Calculated properties

the 180° domain wall on (010) in polar orthorhombic (Pca21) Hf0.889Y0.056Nb0.056O2, with the tetragonal pattern kept and the polar layers in register, one random arrangement of 216 sites | r2SCAN+rVV10 (remark: not checked against measurements; a lower form on the path isn't counted) | domain wall energy: 355 mJ/m² | mean barrier to shift the flat wall by one step, oxygen-stays-in-tetrahedron path: 87 mJ/m²